crystal & space group & system & theory & result \\
\hline
Cl$_2$CoO$_8$ & R$\bar{3}$ & two-dimensional (2D) nanosheet, 2 layers & HSE & calculated E$_{gap}$ 4.92 eV \\
AgIn$_2$Nb & P4/mmm & Mg substituting for Ag, 1 in 8 & HSE & density of states within about 0.4 eV of the Fermi energy 0.239 states/eV per atom \\
CaI$_4$Li$_2$(010) & C2/m & 11.4 Å film & HSE & ionization potential 6.53 eV \\
BiSSc$_2$ & R$\bar{3}$m & Se substituting for S, 1 in 7 & r²SCAN & energy of substitution 0.46 eV \\